| Compound | Space group | Case | Theory | Result |
|---|---|---|---|---|
| 4H-SiC | P63mc | Mg on Si's site next to interstitial F, 4H polytype, charge 0, spin 1/2, on the quasi-cubic site of Si, about Cs symmetry, nucleus: C with 3 Si at 1.81 to 1.83 Å and 1 Mg at 2.02 Å, 3.61 Å from the atom with the most spin, mean of 2 alike | PBEsol on HSE06 geometries | isotropic ¹³C hyperfine coupling constant 3.09 MHz; ¹³C anisotropic hyperfine parameter b (A∥ = a + 2b) 5.95 MHz; N↑ − N↓ in the atom's Voronoi cell 0.058 electrons |
| diamond (C) | - | substitutional Se, charge +1, spin 1/2, about Cs symmetry, nucleus: C with 4 C at 1.54 to 1.57 Å, 2.93 Å from the atom with the most spin | HSE06 | isotropic ¹³C hyperfine coupling constant 34.9 MHz; ¹³C anisotropic hyperfine parameter b (A∥ = a + 2b) 0.97 MHz; N↑ − N↓ in the atom's Voronoi cell 0.011 electrons; s-orbital spin population in the atom's PAW sphere 0.005 electrons; net p-electron spin within the atom's projector augmented-wave sphere 0.004 electrons |